Calculated properties

gaseous Mo(CO)3, name: tricarbonylmolybdenum | ωB97X-D3(BJ) | zero point energy (ZPE): 0.692 eV | harmonic frequency of the softest vibrational mode: 93 1/cm | max. harmonic vib. freq.: 2104 1/cm
gaseous GaHBr, name: bromohydridogallium | ωB97X-D3(BJ) | zero point energy (ZPE): 0.163 eV
gaseous Pt(PF3)2, name: bis(trifluorophosphine)platinum | ωB97X-D3(BJ) | zero point energy (ZPE): 0.577 eV
gaseous MoCpH(CO), name: carbonyl(cyclopentadienyl)hydridomolybdenum | ωB97X-D3(BJ) | zero point energy (ZPE): 2.748 eV
gaseous Ga(acac)2⁺, singlet, cation of: bis(acetylacetonato)gallium | ωB97X-D3(BJ) | zero point energy (ZPE): 6.228 eV
gaseous Hf(MeCp)(NMe2)3, name: tris(dimethylamido)(methylcyclopentadienyl)hafnium | ωB97X-D3(BJ) | zero point energy (ZPE): 9.761 eV
gaseous IrF4, name: iridium tetrafluoride | ωB97X-D3(BJ) | zero point energy (ZPE): 0.246 eV | harmonic frequency of the softest vibrational mode: 125 1/cm | max. harmonic vib. freq.: 735 1/cm
gaseous InPhCl2, name: dichloro(phenyl)indium | ωB97X-D3(BJ) | zero point energy (ZPE): 2.545 eV
gaseous Ta(NtBu)(NEtMe)2, name: (tert-butylimido)bis(ethylmethylamido)tantalum | ωB97X-D3(BJ) | zero point energy (ZPE): 9.494 eV
gaseous ScF2, name: scandium difluoride | ωB97X-D3(BJ) | zero point energy (ZPE): 0.092 eV
gaseous SiCl3(NH3)⁺, singlet, cation of: amminetrichlorosilicon | ωB97X-D3(BJ) | zero point energy (ZPE): 1.271 eV | harmonic frequency of the softest vibrational mode: 155 1/cm | max. harmonic vib. freq.: 3511 1/cm
gaseous Hf(iPr)Cl3, name: trichloro(isopropyl)hafnium | ωB97X-D3(BJ) | zero point energy (ZPE): 2.610 eV